Ta2Ni7 (C2/m) | r2SCAN meta-GGA | volume per atom: 11.8 Å^3/atom